First-principles data

r2SCAN predicts that Ca3Be2(HPO4)2(PO4)2·4H2O in P-1 has an elastic stiffness constant C11 of 101 GPa, an elastic stiffness constant C12 of 39.1 GPa, an elastic stiffness constant C13 of 49.1 GPa, an elastic stiffness constant C22 of 98.1 GPa, an elastic stiffness constant C23 of 30.6 GPa and an elastic stiffness constant C33 of 82.1 GPa.